Relaxed structures from a DFT study of a C vacancy near the interface of SiO2 on 4H-SiC(1-100)

They can include metastable forms and reference structures, such as a clean host or a free molecule. Learned potentials proposed many of the starting structures, and made any amorphous part.

A periodic cell (C79H4O69Si112, net moment 2 μB), relaxed in r2SCAN:
264
Lattice="12.3112 0 0 0 10.0772 0 -0.1149 0.7693 25.09" pbc="T T T"
O 8.897 2.024 0.031
C 4.588 7.225 0.149
Si 7.615 5.172 0.194
Si 4.495 5.321 0.157
C 7.756 7.077 0.21
C 1.477 7.194 0.239
H 3.028 10.042 0.178
Si 1.456 5.302 0.312
Si 10.723 5.118 0.363
C 10.738 7.016 0.382
C 6.034 4.635 1.027
Si 2.999 2.798 1.11
Si 6.006 2.77 1.083
Si 3.044 7.777 1.131
Si 6.16 7.783 1.056
Si 12.278 2.657 1.175
C 12.285 4.537 1.183
C 9.124 4.552 1.167
C 3.016 4.691 1.176
Si 9.216 7.73 1.22
Si 12.272 7.758 1.193
C 3.036 9.642 1.202
C 9.203 9.607 1.219
C 12.223 9.64 1.2
C 6.167 9.681 1.175
Si 9.096 2.72 1.501
Si 1.492 0.2 2.045
Si 4.587 0.216 2.026
C 1.518 2.093 2.034
C 4.52 2.112 1.988
Si 7.688 0.104 2.149
Si 10.726 0.177 2.124
C 10.754 2.065 2.11
Si 6.113 5.223 2.869
Si 9.188 5.226 2.937
Si 3.047 5.255 2.943
C 3.059 7.142 2.916
C 6.155 7.121 2.853
Si 12.286 5.199 2.957
C 9.223 7.106 2.971
C 12.293 7.1 2.951
Si 7.779 2.696 3.674
Si 1.532 2.707 3.82
Si 4.596 2.712 3.775
C 1.52 4.596 3.843
C 4.592 4.601 3.795
C 7.649 4.599 3.79
C 10.738 4.582 3.829
Si 1.521 7.747 3.828
Si 7.675 7.707 3.831
Si 4.61 7.754 3.781
C 1.509 9.635 3.824
C 4.603 9.642 3.802
Si 10.775 2.691 3.865
Si 10.761 7.727 3.853
C 7.683 9.577 3.895
C 10.751 9.61 3.874
C 6.184 2.071 4.586
Si -0.015 0.18 4.735
Si 3.06 0.184 4.699
Si 6.141 0.179 4.699
C 0.004 2.077 4.728
C 3.072 2.08 4.692
C 9.236 2.059 4.731
Si 9.222 0.168 4.755
Si 1.517 5.222 5.618
Si 4.6 5.222 5.575
Si 7.668 5.204 5.582
Si 10.749 5.216 5.605
C 1.522 7.117 5.61
C 4.609 7.12 5.569
C 7.68 7.094 5.603
C 10.759 7.106 5.622
Si 6.167 2.694 6.405
Si -0.015 2.701 6.496
Si 3.063 2.701 6.464
Si 9.224 2.694 6.492
C -0.028 4.59 6.504
C 3.066 4.591 6.491
C 6.131 4.577 6.453
C 9.215 4.582 6.484
Si -0.019 7.736 6.511
Si 3.07 7.737 6.482
Si 6.145 7.737 6.472
Si 9.219 7.729 6.5
C -0.016 9.623 6.507
C 3.059 9.626 6.478
C 6.142 9.628 6.476
C 9.228 9.617 6.518
C 4.622 2.071 7.295
C 7.678 2.07 7.345
Si 4.604 10.253 7.349
C 1.52 2.074 7.361
C 10.767 2.079 7.402
Si 1.522 10.256 7.38
Si 7.683 10.254 7.372
Si 10.765 10.257 7.405
Si 6.134 5.212 8.226
C 6.154 7.107 8.242
Si -0.037 5.219 8.287
Si 3.066 5.216 8.28
Si 9.219 5.218 8.264
C -0.026 7.112 8.295
C 3.073 7.111 8.27
C 9.223 7.11 8.276
Si 1.505 2.691 9.13
Si 4.616 2.697 9.062
Si 7.674 2.699 9.116
C 7.665 4.586 9.096
Si 4.633 7.725 9.142
C 4.608 9.61 9.12
C 7.69 9.625 9.146
Si 10.765 2.706 9.19
C 1.503 4.582 9.152
C 4.621 4.585 9.162
C 10.739 4.597 9.214
Si 1.526 7.737 9.158
Si 7.685 7.739 9.154
Si 10.742 7.74 9.191
C 1.515 9.623 9.159
C 10.769 9.629 9.183
C 3.075 2.041 9.906
C 6.123 2.062 9.956
C 9.206 2.072 10.021
Si 3.075 10.22 10.009
Si 6.14 10.256 9.995
Si 9.227 10.265 10.05
C 0.001 2.091 10.111
Si -0.011 10.264 10.089
Si 7.657 5.227 10.845
Si 1.496 5.229 10.92
C 1.53 7.12 10.936
C 4.675 7.106 10.929
C 7.69 7.125 10.94
Si 4.659 5.212 10.979
Si 10.729 5.251 11.022
C 10.722 7.143 11.001
Si 3.053 2.692 11.607
Si 6.079 2.669 11.71
C 3.047 4.581 11.745
Si 9.219 2.679 11.795
C 9.131 4.555 11.776
Si 3.122 7.69 11.778
Si -0.018 7.758 11.815
Si 6.183 7.794 11.833
C 3.086 9.562 11.796
C 6.148 9.668 11.764
C 9.23 9.686 11.841
Si -0.002 2.748 11.928
C 6.217 4.542 11.857
C -0.033 4.643 11.93
Si 9.184 7.809 11.882
C -0.009 9.62 11.886
C 1.625 2.042 12.644
C 4.529 2.082 12.59
C 7.614 2.11 12.632
C 10.746 2.081 12.716
Si 1.579 10.215 12.689
Si 4.603 10.269 12.655
Si 7.658 10.322 12.675
Si 10.77 10.286 12.793
O 8.705 4.938 13.148
O 3.293 6.918 13.234
O -0.056 7.1 13.319
Si 7.162 4.442 13.524
Si 3.001 5.326 13.453
O 6.388 7.489 13.464
O 8.979 7.556 13.516
Si 0.092 5.501 13.617
H 10.675 2.473 13.741
O 2.136 2.514 13.946
O 7.316 2.829 13.885
Si 3.779 2.766 14.124
H 4.637 9.814 14.061
O 1.573 5.236 14.198
O 1.725 9.713 14.222
O 7.615 9.716 14.192
O 4.018 4.394 14.326
Si 7.659 8.086 14.342
O 10.823 9.822 14.367
O 11.383 5.086 14.798
O 6.656 5.118 14.867
O 4.21 2.07 15.491
O 2.788 7.739 15.744
Si 1.757 8.998 15.667
O 7.648 7.813 15.937
Si 11.185 9.412 15.897
O 0.232 8.518 15.966
Si 11.327 4.689 16.364
Si 6.107 5.163 16.384
O 11.01 3.103 16.457
O 5.071 6.412 16.451
O 9.95 8.682 16.61
O 11.517 0.621 16.799
Si 3.984 7.528 16.833
O 2.276 10.101 16.75
Si 4.196 2.839 16.917
O 5.484 3.787 16.962
O 2.95 3.859 17.078
O 0.444 4.939 17.128
O 10.116 5.465 17.081
O 4.62 9.028 17.097
Si 8.499 8.358 17.247
O 7.412 5.28 17.281
Si 11.691 2.04 17.471
O 0.929 2.433 17.718
Si 3.583 10.153 17.722
Si 1.53 3.936 17.826
O 4.167 1.576 17.939
Si 8.796 5.544 18.017
O 7.768 9.647 17.966
O 3.249 7.104 18.22
O 8.674 7.153 18.354
O 11.02 2.147 18.931
O 8.898 4.376 19.156
O 3.177 9.598 19.193
O 1.81 4.354 19.361
Si 8.01 10.218 19.502
Si 3.327 8.018 19.559
O 9.583 9.803 19.627
O 7.885 1.802 19.785
O 4.812 7.781 20.145
Si 8.558 3.263 20.32
O 11.686 8.177 20.347
Si 11.275 2.175 20.531
O 2.08 7.614 20.478
O 7.004 9.333 20.476
Si 10.667 9.394 20.749
Si 1.199 4.358 20.856
O 0.199 3.096 21.001
O 0.373 5.75 21.046
O 11.533 0.66 21.052
O 9.903 2.807 21.106
Si 0.6 7.356 21.068
Si 6.096 8.088 21.074
O 6.92 6.699 21.262
O 7.782 4.201 21.436
O 2.426 4.169 21.93
O 9.68 9.011 21.964
Si 7.801 5.667 22.166
O 9.239 6.454 22.347
O 5.458 8.382 22.526
O 0.602 7.901 22.577
Si 9.37 7.916 23.077
O 2.899 9.012 23.125
Si 2.72 4.53 23.48
Si 1.368 8.812 23.65
Si 4.441 8.963 23.616
O 4.065 5.451 23.741
O 7.325 5.47 23.719
O 0.688 10.31 23.68
O 4.936 10.524 23.761
O 7.619 0.903 23.882
O 1.429 5.433 23.9
O 7.991 8.254 23.911
O 10.418 1.006 23.95
H 10.65 5.46 24.044
O 10.643 8.146 24.064
Si 6.148 1.142 24.57
Si 11.939 1.065 24.584
O 2.84 3.28 24.552
Si 8.995 1.221 24.704
O 5.908 2.754 24.722
O -0.101 2.679 24.779

A periodic cell (C79H4O69Si112, charge +1, net moment 1 μB), relaxed in r2SCAN:
264
Lattice="12.3112 0 0 0 10.0772 0 -0.1149 0.7693 25.09" pbc="T T T"
Si 7.627 5.153 0.146
C 4.611 7.178 0.143
Si 4.526 5.266 0.162
C 7.762 7.064 0.196
C 1.494 7.177 0.233
H 3.039 10.024 0.164
Si 10.761 5.117 0.318
Si 1.486 5.287 0.306
C 10.738 7.02 0.364
Si 9.262 2.564 1.003
Si 6.022 2.692 1.044
C 6.099 4.548 1.045
Si 6.161 7.753 1.043
Si 3.027 2.78 1.119
C 9.138 4.44 1.056
Si 3.058 7.754 1.124
C 6.164 9.655 1.126
Si 0.004 2.655 1.17
C 12.304 4.532 1.173
C 3.043 4.67 1.184
Si 9.217 7.739 1.193
Si 12.286 7.747 1.179
C 3.049 9.625 1.188
C 9.204 9.648 1.193
C 12.239 9.63 1.187
O 7.592 1.924 1.659
Si 7.658 0.114 2.041
Si 1.506 0.185 2.045
Si 4.592 0.189 2.021
C 1.541 2.08 2.042
C 4.581 2.089 2.008
Si 10.743 0.161 2.114
C 10.728 2.054 2.061
C 6.151 7.116 2.842
Si 3.05 5.25 2.949
Si 6.118 5.214 2.874
Si 9.187 5.172 2.885
Si 12.29 5.2 2.948
C 3.06 7.137 2.913
C 9.212 7.085 2.933
C 12.292 7.098 2.939
Si 1.523 2.706 3.827
Si 4.58 2.717 3.807
Si 10.747 2.703 3.828
C 1.517 4.595 3.84
C 4.596 4.601 3.802
C 7.653 4.631 3.804
C 10.729 4.583 3.802
Si 1.519 7.744 3.827
Si 4.604 7.749 3.786
Si 7.671 7.731 3.8
Si 10.754 7.718 3.838
C 1.507 9.632 3.82
C 4.603 9.64 3.798
C 7.671 9.667 3.816
C 10.743 9.61 3.861
Si 7.68 2.799 4.062
Si -0.022 0.181 4.731
Si 3.052 0.184 4.704
Si 6.122 0.191 4.714
Si 9.217 0.184 4.741
C 3.057 2.082 4.7
C 6.104 2.08 4.707
C 12.285 2.08 4.705
C 9.241 2.077 4.752
Si 1.51 5.228 5.62
Si 4.593 5.233 5.59
Si 7.667 5.248 5.601
Si 10.739 5.226 5.598
C 1.516 7.122 5.607
C 4.603 7.129 5.569
C 7.672 7.146 5.587
C 10.748 7.115 5.607
Si 3.049 2.71 6.481
Si 6.128 2.716 6.486
Si 9.223 2.717 6.527
Si 12.279 2.71 6.491
C 3.057 4.6 6.494
C 6.126 4.604 6.467
C 9.209 4.605 6.487
C 12.271 4.598 6.494
Si -0.027 7.744 6.508
Si 3.062 7.745 6.488
Si 6.135 7.756 6.48
Si 9.214 7.752 6.498
C -0.027 9.633 6.501
C 3.052 9.635 6.479
C 6.135 9.642 6.479
C 9.216 9.639 6.503
C 4.59 2.085 7.34
C 1.501 2.084 7.359
C 7.67 2.086 7.364
C 10.763 2.094 7.415
Si 1.511 10.266 7.383
Si 4.591 10.267 7.364
Si 7.675 10.269 7.382
Si 10.756 10.273 7.407
Si 6.125 5.233 8.245
C 6.147 7.125 8.245
Si 3.057 5.228 8.289
Si 9.213 5.237 8.277
Si 12.264 5.23 8.289
C -0.036 7.123 8.289
C 3.065 7.122 8.27
C 9.213 7.129 8.27
Si 1.49 2.703 9.138
Si 4.594 2.711 9.097
Si 7.667 2.714 9.141
C 7.659 4.602 9.104
C 4.599 9.622 9.126
C 7.682 9.64 9.149
Si 10.759 2.72 9.207
C 1.492 4.593 9.152
C 4.61 4.6 9.172
C 10.731 4.611 9.218
Si 1.516 7.748 9.161
Si 4.624 7.738 9.15
Si 7.678 7.755 9.161
Si 10.734 7.754 9.193
C 1.504 9.635 9.159
C 10.758 9.643 9.18
C 3.053 2.053 9.923
C 6.112 2.076 9.97
C 9.2 2.086 10.033
Si 3.062 10.232 10.019
Si 6.131 10.27 10.006
C -0.009 2.103 10.121
Si -0.021 10.277 10.095
Si 9.219 10.28 10.059
Si 1.486 5.24 10.927
Si 7.649 5.241 10.858
C 1.52 7.131 10.936
C 4.666 7.119 10.933
C 7.683 7.139 10.942
Si 4.649 5.226 10.993
Si 10.721 5.264 11.031
C 10.714 7.156 10.999
Si 3.037 2.704 11.625
Si 6.068 2.681 11.728
Si 9.212 2.691 11.811
C 3.035 4.592 11.752
C 9.123 4.568 11.786
Si 3.112 7.702 11.784
Si -0.027 7.77 11.818
Si 6.175 7.806 11.839
C 3.075 9.573 11.8
C 6.139 9.68 11.77
C 9.222 9.699 11.845
Si -0.011 2.76 11.943
C 6.208 4.555 11.866
C -0.042 4.655 11.935
Si 9.177 7.822 11.885
C -0.019 9.632 11.887
C 4.516 2.093 12.6
C 7.605 2.12 12.643
C 1.613 2.054 12.661
C 10.737 2.092 12.728
Si 1.568 10.226 12.696
Si 4.592 10.28 12.664
Si 7.649 10.332 12.686
Si 10.762 10.296 12.801
O 8.697 4.949 13.157
O 3.285 6.929 13.235
O 12.243 7.111 13.319
Si 7.154 4.454 13.537
Si 2.992 5.338 13.463
O 6.382 7.493 13.465
O 8.973 7.563 13.515
Si 0.082 5.513 13.624
H 10.668 2.481 13.755
O 7.306 2.84 13.896
O 2.125 2.524 13.961
Si 3.769 2.775 14.138
H 4.627 9.819 14.066
O 1.564 5.25 14.204
O 1.716 9.716 14.224
O 7.608 9.718 14.198
O 4.009 4.404 14.332
Si 7.653 8.088 14.345
O 10.818 9.826 14.369
O 11.375 5.091 14.801
O 6.648 5.128 14.879
O 4.207 2.072 15.498
O 2.787 7.742 15.736
Si 1.751 8.997 15.668
O 7.642 7.805 15.937
Si 11.181 9.408 15.899
O 0.227 8.514 15.965
Si 11.325 4.686 16.366
Si 6.101 5.163 16.397
O 11.01 3.098 16.454
O 5.065 6.41 16.465
O 9.945 8.674 16.605
O 11.509 0.614 16.807
Si 3.974 7.526 16.832
O 2.269 10.1 16.752
Si 4.194 2.837 16.927
O 5.483 3.784 16.972
O 2.949 3.861 17.083
O 0.441 4.936 17.132
O 10.113 5.46 17.085
O 4.61 9.024 17.108
Si 8.497 8.349 17.243
O 7.408 5.275 17.294
Si 11.691 2.037 17.467
O 0.929 2.428 17.716
Si 3.572 10.152 17.727
Si 1.527 3.932 17.825
O 4.159 1.574 17.947
Si 8.795 5.54 18.019
O 7.762 9.637 17.96
O 3.221 7.1 18.212
O 8.673 7.149 18.357
O 11.023 2.148 18.931
O 8.903 4.372 19.162
O 3.16 9.594 19.197
O 1.806 4.343 19.365
Si 3.314 8.014 19.547
Si 8.012 10.207 19.49
O 9.586 9.79 19.613
O 7.891 1.789 19.781
O 4.808 7.774 20.117
Si 8.57 3.246 20.31
O 11.679 8.152 20.361
Si 11.283 2.162 20.528
O 2.082 7.603 20.488
O 7.006 9.322 20.474
Si 10.668 9.383 20.735
Si 1.204 4.336 20.859
O 0.204 3.078 21.018
Si 6.101 8.06 21.03
O 11.54 10.719 21.044
O 9.908 2.788 21.111
O 0.384 5.73 21.07
Si 0.602 7.337 21.071
O 6.941 6.673 21.193
O 7.796 4.177 21.441
O 2.439 4.135 21.934
O 9.668 9.02 21.952
Si 7.794 5.656 22.129
O 9.219 6.455 22.377
O 5.474 8.278 22.507
O 0.609 7.888 22.584
Si 9.352 7.935 23.065
O 2.932 8.983 23.125
Si 2.742 4.493 23.476
Si 1.397 8.792 23.639
Si 4.479 8.9 23.586
O 4.097 5.401 23.75
O 7.281 5.46 23.68
O 0.743 10.304 23.678
O 5.018 10.457 23.684
O 10.479 1.037 23.924
O 7.693 1.096 23.901
O 1.462 5.41 23.903
O 7.973 8.294 23.907
H 10.737 5.487 23.994
O 10.63 8.159 24.053
Si 6.168 1.131 24.516
Si 11.995 1.065 24.569
O 2.862 3.251 24.567
Si 9.093 1.368 24.704
O 5.861 2.738 24.677
O -0.053 2.68 24.777

A periodic cell (C79H4O69Si112), relaxed in r2SCAN:
264
Lattice="12.3112 0 0 0 10.0772 0 -0.1149 0.7693 25.09" pbc="T T T"
Si 7.627 5.245 0.132
Si 4.508 5.374 0.156
C 1.498 7.237 0.243
C 7.763 7.152 0.195
C 4.613 7.271 0.164
H 3.049 10.074 0.186
Si 10.793 5.237 0.3
Si 1.484 5.344 0.314
C 10.743 7.128 0.374
Si 9.239 2.688 0.885
Si 5.999 2.828 0.875
C 9.197 4.562 0.985
C 6.047 4.673 0.976
O 7.586 2.435 1.133
Si 3.03 2.832 1.116
Si 3.064 7.815 1.14
Si 6.185 7.852 1.074
Si 12.295 2.702 1.172
C -0.006 4.585 1.168
C 3.037 4.724 1.176
Si 9.203 7.826 1.221
Si 12.291 7.812 1.194
C 3.06 9.683 1.214
C 12.244 9.687 1.213
C 6.214 9.772 1.203
C 9.173 9.74 1.267
Si 4.62 0.255 2.03
C 1.536 2.124 2.037
C 10.694 2.117 2.049
C 4.612 2.159 1.975
Si 1.511 0.23 2.056
Si 10.728 0.22 2.13
Si 7.682 0.29 2.295
Si 9.195 5.15 2.845
Si 6.119 5.192 2.833
C 6.163 7.107 2.849
Si 12.29 5.213 2.947
Si 3.055 5.266 2.947
C 9.211 7.07 2.935
C 12.296 7.112 2.942
C 3.063 7.153 2.919
C 7.66 4.452 3.697
Si 7.686 2.462 3.798
Si 1.526 2.715 3.825
Si 4.605 2.712 3.79
Si 10.732 2.696 3.827
C 1.52 4.603 3.84
C 4.601 4.599 3.792
C 10.732 4.579 3.799
Si 4.617 7.747 3.782
Si 7.676 7.677 3.831
Si 10.751 7.711 3.834
Si 1.523 7.753 3.829
C 1.512 9.641 3.827
C 4.606 9.638 3.805
C 7.678 9.528 3.946
C 10.75 9.603 3.87
Si -0.021 0.174 4.733
Si 3.062 0.18 4.703
C 6.109 2.025 4.712
C 3.066 2.078 4.688
C 12.287 2.073 4.7
C 9.243 2.02 4.76
Si 6.124 10.21 4.753
Si 9.226 10.202 4.783
Si 7.672 5.13 5.54
Si 1.514 5.216 5.616
Si 4.602 5.207 5.574
Si 10.739 5.199 5.586
C 7.676 7.03 5.59
C 1.519 7.11 5.609
C 4.607 7.105 5.57
C 10.753 7.09 5.608
Si -0.031 2.685 6.483
Si 3.058 2.686 6.47
Si 6.133 2.665 6.466
Si 9.225 2.664 6.509
C 6.129 4.548 6.45
C 9.213 4.549 6.473
C 3.063 4.578 6.49
C 12.273 4.576 6.492
Si -0.026 7.722 6.505
Si 3.068 7.725 6.484
Si 6.147 7.694 6.478
Si 9.21 7.69 6.497
C -0.022 9.61 6.506
C 3.056 9.613 6.483
C 6.135 9.584 6.514
C 9.224 9.58 6.54
C 4.595 2.047 7.337
C 7.672 2.042 7.364
C 1.506 2.06 7.354
C 10.765 2.055 7.413
Si 1.515 10.242 7.38
Si 4.594 10.228 7.372
Si 7.679 10.224 7.391
Si 10.762 10.233 7.416
Si 6.134 5.188 8.227
Si 3.063 5.2 8.28
Si 9.211 5.192 8.26
Si 12.266 5.202 8.28
C -0.033 7.095 8.291
C 3.069 7.095 8.271
C 6.151 7.079 8.251
C 9.216 7.082 8.277
Si 1.495 2.674 9.129
Si 4.599 2.676 9.087
Si 7.67 2.674 9.131
C 1.496 4.565 9.148
C 7.662 4.56 9.1
Si 4.629 7.703 9.149
C 4.6 9.587 9.137
Si 10.761 2.685 9.197
C 4.616 4.566 9.166
C 10.733 4.577 9.211
Si 1.52 7.72 9.156
Si 7.681 7.714 9.161
Si 10.735 7.719 9.192
C 1.508 9.607 9.162
C 7.686 9.6 9.163
C 10.764 9.607 9.192
C 3.058 2.022 9.921
C 6.115 2.041 9.97
C 9.203 2.051 10.033
Si 3.065 10.201 10.02
Si 6.133 10.234 10.009
C -0.005 2.073 10.117
Si -0.016 10.246 10.094
Si 9.223 10.244 10.061
Si 7.652 5.206 10.849
Si 1.489 5.212 10.918
C 1.524 7.103 10.935
C 4.669 7.088 10.937
C 7.686 7.104 10.948
Si 4.654 5.194 10.983
Si 10.723 5.233 11.021
C 10.716 7.125 11.003
Si 3.041 2.676 11.618
Si 6.072 2.651 11.722
C 3.039 4.564 11.747
Si 9.215 2.661 11.804
C 9.126 4.537 11.78
Si -0.023 7.742 11.815
Si 3.114 7.674 11.782
Si 6.178 7.775 11.842
C 3.077 9.544 11.805
C 6.142 9.649 11.777
Si -0.008 2.733 11.934
C 6.211 4.524 11.863
C -0.039 4.628 11.929
Si 9.18 7.79 11.889
C -0.015 9.604 11.89
C 9.226 9.668 11.852
C 4.52 2.065 12.6
C 7.608 2.094 12.642
C 1.617 2.028 12.656
C 10.741 2.066 12.723
Si 1.57 10.201 12.694
Si 4.594 10.251 12.665
Si 7.653 10.306 12.685
Si 10.767 10.271 12.8
O 8.701 4.924 13.151
O 3.283 6.903 13.238
O -0.058 7.087 13.319
Si 7.157 4.429 13.53
Si 2.993 5.311 13.455
O 6.386 7.472 13.473
O 8.976 7.54 13.525
Si 0.086 5.487 13.614
H 10.673 2.457 13.749
O 7.312 2.816 13.895
O 2.128 2.497 13.958
Si 3.771 2.752 14.132
H 4.625 9.798 14.071
O 1.565 5.218 14.199
O 1.712 9.701 14.226
O 7.612 9.701 14.202
O 4.011 4.381 14.328
Si 7.656 8.071 14.35
O 10.825 9.818 14.376
O 11.374 5.077 14.792
O 6.655 5.109 14.874
O 4.205 2.067 15.504
O 2.784 7.737 15.745
Si 1.75 8.994 15.672
O 7.645 7.806 15.947
Si 11.184 9.415 15.908
O 0.227 8.516 15.983
Si 11.323 4.69 16.36
Si 6.104 5.163 16.39
O 11.008 3.104 16.458
O 5.067 6.411 16.456
O 9.944 8.69 16.616
O 2.272 10.106 16.745
O 11.517 0.624 16.812
Si 3.978 7.527 16.835
Si 4.191 2.843 16.926
O 5.483 3.786 16.97
O 2.951 3.87 17.088
O 0.44 4.944 17.124
O 10.111 5.473 17.07
O 4.612 9.03 17.102
O 7.407 5.284 17.292
Si 8.495 8.364 17.251
Si 11.694 2.048 17.474
O 0.933 2.442 17.718
Si 3.574 10.158 17.721
Si 1.526 3.949 17.829
O 4.159 1.58 17.947
Si 8.797 5.553 18.014
O 7.761 9.653 17.968
O 3.234 7.105 18.219
O 8.676 7.159 18.358
O 11.029 2.176 18.935
O 8.915 4.385 19.151
O 3.155 9.605 19.188
O 1.798 4.378 19.363
Si 8.016 10.237 19.498
Si 3.321 8.028 19.552
O 9.595 9.827 19.603
O 7.897 1.821 19.784
O 4.821 7.808 20.106
Si 8.575 3.28 20.319
O 11.688 8.194 20.358
Si 11.289 2.197 20.534
O 2.088 7.621 20.489
O 7.005 9.363 20.48
Si 10.674 9.423 20.735
Si 1.201 4.385 20.864
O 11.553 0.678 21.04
O 0.206 3.121 21.015
Si 6.1 8.099 21.043
O 9.913 2.819 21.114
O 0.372 5.775 21.066
Si 0.606 7.381 21.083
O 6.953 6.72 21.18
O 7.818 4.236 21.435
O 2.433 4.203 21.934
O 9.664 9.074 21.94
Si 7.81 5.717 22.131
O 9.226 6.529 22.382
O 5.453 8.301 22.507
O 0.619 7.949 22.585
Si 9.353 8.011 23.078
O 2.938 9.041 23.128
Si 2.727 4.571 23.482
Si 4.485 8.948 23.607
O 4.065 5.503 23.741
O 7.28 5.529 23.666
Si 1.405 8.85 23.652
O 0.742 10.356 23.691
O 5.064 10.469 23.718
O 7.686 1.201 23.946
O 1.442 5.485 23.898
O 7.971 8.38 23.902
O 10.47 1.024 23.958
H 10.826 5.64 23.971
O 10.629 8.257 24.056
Si 11.984 1.101 24.591
Si 6.162 1.214 24.564
O 5.653 2.774 24.569
O 2.829 3.324 24.559
Si 9.097 1.43 24.749
O -0.077 2.722 24.778
